When orthorhombic InAlW2O8 [Pmmm, orthorhombic] is calculated with DFT (PBEsol), the formation energy is -2.05 eV per atom.
When monoclinic Sn3TaS6Se2 [Pm, monoclinic] is calculated with rev-vdW-DF2, the volume is 23.5 Å³ per atom.
We ran rVV10 on a substitutional sulfur impurity at the iodine site (S(I)) in trigonal Mn2CaI6 [P-31m, trigonal] (1 in 18) and found that its substitution energy is 0.86 eV.
When monoclinic SnInI3(110) [C2/m, monoclinic] (12.9 Å film) is calculated with hybrid DFT (HSE06), the surface energy is 0.08 J/m².
We ran DFT (LDA) on Ti5Se4 [I4/m] and found that its density of states within about 0.2 eV of the Fermi level is 0.761 states/eV per atom.
We ran DFT (r2SCAN) on GeSi2 [Pmna] and found that its volume is 20.9 Å³ per atom.
We ran DFT (PBEsol) on monoclinic Zn3MgHg2SSe5 [Cm, monoclinic] and found that its formation energy is -0.59 eV per atom.
We ran DFT (r2SCAN) on N substituting for O (3-fold site) in Sr2ScZrO6 [C2/m] (1 in 18) and found that its substitution energy is 5.16 eV.
We ran hybrid DFT (HSE06) on the (11-20) surface of Co3NiCu2 [P-6m2] (4.9 Å film) and found that its net magnetic moment is 1.11 μB per atom.
We ran DFT (PBEsol) on Sr4IrRuO8 [Cmmm] (remark: doubtful) and found that its volume is 13.5 Å³ per atom.
When a substitutional silicon impurity at the tin site (Si(Sn)) in hexagonal SnTi2 [P63/mmc, hexagonal] (1 in 12) is calculated with DFT (r2SCAN), the density of states within about 0.4 eV of the Fermi level is 0.777 states/eV per atom.
We ran DFT (r2SCAN) on C substituting for B in RuB2 [Pmmn] (1 in 16) and found that its lattice constant a is 2.864 Å, its lattice constant b is 4.626 Å, its lattice constant c is 4.051 Å, its mean distance from the doped site to its 3 nearest neighbours is 1.643 Å and its change in volume per atom is -0.213 %.